Calculated properties

near-interface N dangling bond back-bonded to two Si for Si3N4 on Si(111), in the amorphous Si3N4, 0.8 Å away from interface 1 / TASK (remark: one site in one model; shallow levels aren't counted) / stable charge state q for EF = EV (Si) 0.00 e / stable charge q with the Fermi energy at the bottom of the Si conduction band -1 e
gas-phase reaction Ru(C2H5)Cp(CO) + Si(CH3)(OSiH3)3 → Ru(Si(OSiH3)3)(C2H5)(CH3)Cp(CO), second reactant: a molecular model of a methyl; surface modeled: a low-k organosilicate / transition-state theory with Eckart tunneling on ωB97M-V//ωB97X-D3(BJ) (remark: not checked against measurements; another of the model's groups binds in the highest saddle, which may lie too low; part of the path wasn't followed, so the barrier may be higher) / log10 of the per-collision reaction probability at 100 °C in the high-pressure limit -17.4 / log10 of the per-collision reaction probability at 200 °C in the high-pressure limit -15.3 / log10 of the per-collision reaction probability at 300 °C in the high-pressure limit -14.0 / log10 of the per-collision reaction probability at 400 °C in the high-pressure limit -13.0
organosilicate glass (SiCOH) in porous form (methyl:Si = 2:3, cell formula Si27C18O45H54), one Cl2 molecule, transition-state structure in one cell's limiting constriction, whose centre lies 2.9 Å from the nearest atom of the undistorted network, shortest contact 3.04 Å from guest Cl to host H / r2SCAN+rVV10 (remark: the glass is a bond-switching model; for the intact gas, which may also react with the glass; what the saddle joins is unconfirmed; one of the path's saddles is unconfirmed, so the barrier may be too low; the top is approximate, as no saddle converged) / sum of the net Bader charges of the molecule's atoms 0.00 e / molecular bond distance d_mol 1.982 Å / max. glass-atom displacement 0.37 Å / ΔE_strain of the amorphous host 0.01 eV
Si(111), with one F on each top Si atom, etch step (*Si)3Si• + IF5(g) → (*Si)3SiF + IF4(g) (the dangling bond taking F from IF5), 1.15 nm² cell / r2SCAN+rVV10 / length of the Si–F bond formed in the reaction, in the product geometry 1.60 Å
thermal ALD of Mo on Mo(110) from MoO2F2, then H2O, doses: 10 Pa for 2 s then 100 Pa for 10 s, with 5 s purges / a mean-field microkinetic model on RPBE//rev-vdW-DF2 (worse than guessing on published processes) (remark: this model missed its lab check; saturation is unsure, as dense layers rebuild the surface; no growth of Mo, with solid Mo4O11 favoured; that may be false, as this functional puts deposition too far uphill) / net Mo gain per ALD cycle at a substrate temperature of 300 °C 0.00 atoms/nm² / net Mo gain per ALD cycle at a substrate temperature of 400 °C 0.00 atoms/nm²
gas-phase reaction AlH2(SiH3) → AlH + SiH4 / CCSD(T)//PBE0-D3(BJ) (remark: not checked against measurements) / one-step enthalpy of the transition state relative to the reactants at 298 K 179.3 kJ mol⁻¹
eta2-AlCu [C2/m, No. 12] / LAK (remark: not checked against measurements) / ballistic-limit conductance per cross-sectional area, current crossing the (111) plane 0.627 ×10¹⁵ S/m² / mean ballistic G/A, averaged over all planes 0.608 ×10¹⁵ S/m²
diamond (carbon), substitutional Ni, lowest-energy configuration for each charge state / HSE06 hybrid DFT (remark: the spin is unsure; a doubtful electronic state) / Fermi level above EV at which the stable charge state changes between 0 and -1, for a hydrostatic volume change of -1.5% 2.624 eV / Fermi level above EV at which the stable charge state changes between 0 and -1, for a hydrostatic volume change of +1.5% 2.553 eV / charge transition level ε(0/-1) relative to the VBM at -2% biaxial strain in the (001) plane, most favorable defect orientation 2.617 eV / charge transition level ε(0/-1) relative to the VBM at +2% biaxial strain in the (001) plane, most favorable defect orientation 2.439 eV / (0/-1) charge transition level above the VBM at -1% strain under uniaxial stress along [110], most favorable defect orientation 2.631 eV / (0/-1) charge transition level above the VBM at +1% strain under uniaxial stress along [110], most favorable defect orientation 2.553 eV
isolated neutral Xe–Ta diatomic system, lowest state found, E(AB) − E(A) − E(B) / scalar-relativistic Hartree-Fock (remark: not checked against measurements; lacks spin-orbit coupling, which matters here) / interaction energy at a separation of 1.2 Å 147.4 eV / interaction energy at a separation of 1.3 Å 102.0 eV / interaction energy at a separation of 1.4 Å 70.67 eV / interaction energy at a separation of 1.5 Å 49.49 eV / interaction energy at a separation of 1.6 Å 34.85 eV / interaction energy at a separation of 1.8 Å 17.43 eV
dissociation of adsorbed Al(CH3)Cl into adsorbed Al(CH3) and Cl on Rh(211) / r2SCAN+rVV10//rev-vdW-DF2 (remark: this method puts whole depositions too far uphill; the slab's lower magnetic state isn't used) / reaction energy E_rxn, non-interacting separate adsorbates -0.49 eV
amorphous Al2O3 with 7.2 F per nm², MoO2Cl2 adsorbed on a full inhibitor layer of aniline (bound by aniline → aniline*; 0.9 per nm²), 1.11 nm² cell / optB88-vdW//r2SCAN+rVV10 (remark: not checked against measurements; includes a rearrangement of the surface; one patch of a glass that a learned potential made; the slab has a lower form) / adsorption energy of the intact molecule, negative when bound -0.98 eV
polar orthorhombic (Pca21) ZrO2 with La on 6.25% of the cation sites and H on 3.12% of the anion sites, stress-free, one quasi-random Zr30La2O62H2 cell / r2SCAN meta-GGA (remark: not checked against measurements) / VRH bulk modulus 191 GPa / arithmetic mean of the Voigt and Reuss shear moduli 98 GPa